Computed values

Calculations on Ag3Cu (100) (space group P4/nmm) (8.5 Å film) with mTASK (remark: doubtful) yield a DOS within ~0.2 eV of EF of 0.319 states/eV per atom.
Calculations on the (311) surface of Sc3Ga (space group Pm-3m) (7.8 Å film) with HSE12s yield a DOS within ~0.2 eV of EF of 1.015 states/eV per atom.
With PBEsol, we obtain for a (10-10) film of BaSr2Au6 (about 7 Å thick ({11-20} on the underlying hexagonal axes), with Cu for the outermost Au) a DOS within ~0.2 eV of EF of 0.384 states/eV per atom.
Calculations on YZr2N3 (11-20) (space group P-3m1) (9.8 Å film) with BEEF-vdW yield a DOS within ~0.2 eV of EF of 0.392 states/eV per atom.